First-principles data

orthorhombic Co2Si
functional: DFT-PBEsol
density of states within about 0.4 eV of the Fermi level: 0.991 states/eV per atom
spin polarisation near the Fermi level: -4.07 %
largest spin moment on one atom: 0.302 μB

Hf2CSn MAX phase (space group P63/mmc), O substituting for C, 1 in 8
functional: r2SCAN+rVV10
density of states within about 0.4 eV of the Fermi level: 0.335 states/eV per atom

HfMoN2 (space group P3), neutral Mo antisite on the Hf site (MoHf) (6-fold site), 36-atom simulation cell
functional: r2SCAN+rVV10
density of states within about 0.4 eV of the Fermi level: 0.289 states/eV per atom

Al2NP (space group R-3m), neutral Al antisite on the P site (AlP), 28-atom simulation cell
functional: DFT-PBE
density of states within about 0.4 eV of the Fermi level: 0.145 states/eV per atom

TiCrP (space group P-62m), Cr-site Cu (CuCr), 1 out of 9
functional: WC
density of states within about 0.4 eV of the Fermi level: 0.585 states/eV per atom

Nb2CN (space group R-3m), neutral N vacancy, 28-atom cell
functional: DFT-PBE
density of states within about 0.4 eV of the Fermi level: 0.336 states/eV per atom

NiAuAg6In4 (space group Cm)
functional: DFT-r2SCAN
density of states within about 0.4 eV of the Fermi level: 0.337 states/eV per atom
energy of mixing from NiAg3In2 and AuAg3In2 in the Pm structure: -0.318 meV/atom

SnSi2Ge3 (space group P3m1), Bi substituting for Sn, 1 in 4
functional: DFT (LDA)
density of states within about 0.4 eV of the Fermi level: 0.171 states/eV per atom

YTiSi (space group P4/nmm), V substituting for Ti, 25% V
functional: rev-vdW-DF2
density of states within about 0.4 eV of the Fermi level: 1.039 states/eV per atom

SnCuO2, Cu-site Ga (GaCu) in a sheet, 25% Ga-doped
functional: BLYP
remark: doubtful: the average over energy may be far from the value at the Fermi level itself, and can even change the other way
density of states within about 0.4 eV of the Fermi level: 0.191 states/eV per atom

PdNiGe (space group P4/nmm)
functional: DFT-PBE
density of states within about 0.4 eV of the Fermi level: 0.230 states/eV per atom

Hf3Zr2C5 (space group R-3m), Zr-site Sc (ScZr), 16.7% Sc-doped
functional: vdW-DF-cx
density of states within about 0.4 eV of the Fermi level: 0.164 states/eV per atom